Calculated properties

When an aluminum-vacancy complex in diamond (carbon) (charge -2, spin 1/2, about C2h symmetry, nucleus: C with 4 C at 1.53 to 1.55 Å, 2.45 Å from the atom with the most spin, mean of 4 alike) is calculated with HSE06, the isotropic HFCC for ¹³C is 7.26 MHz, the dipolar ¹³C hyperfine coupling constant T (A∥ = a_iso + 2T) is 1.77 MHz, the Voronoi spin population of the atom is 0.011 electrons, the atomic s spin population ρs (PAW sphere) is 0.001 electrons and the p-projected spin magnetization within the atom's PAW sphere is 0.008 electrons.

We ran r2SCAN+rVV10 on Fe_6/GaN(10-10) (clean surface) (minimum-energy configuration found, non-reacted with the surface) (remark: this method missed its lab check; a larger cell may hold a lower, longer shape; rests on an intact structure that is metastable against reacting with the surface; the flat form isn't level) and found that its fragmentation energy into adsorbed clusters of 4 and 2 atoms is 1.31 eV.